Simulation summary

Calculations on the aqueous-phase attack of the H₂PO₄⁻ ion that cleaves the Si–N bond of Si(NH₂)(OH)₂-NHSiH₃ (a cluster representing silicon nitride) (3 further explicit waters, etchant at 1 mol/L, an alternative to the lowest path found, associative path) with ωB97M-V/SMD//B3LYP-D4 (remark: this method missed its lab check; ωB97M-V's Si-N barriers are far below those from measured etch rates) yield a Gibbs free energy of activation ΔG‡ at 25 °C for the greatest climb from the reactants or any previously reached minimum of 39.0 kJ mol⁻¹.
Calculations on the aqueous etch step in which H₃PO₄ plus H₃O⁺ breaks the Si-O bond of Si(OH)₃-OH (3 further explicit waters, etchant at 1 mol/L, its parts already together, associative path) with LC-ωPBE-D3(BJ)/SMD//B3LYP-D4 (remark: this method missed its lab check) yield a Gibbs free energy of activation ΔG‡ at 25 °C for the greatest climb from the reactants or any previously reached minimum of 58.3 kJ mol⁻¹ and a decadic logarithm of the Eyring–Polanyi rate per bond in s⁻¹ at 25 °C with the pre-formed etchant complex at 1 mol dm⁻³ of 2.6.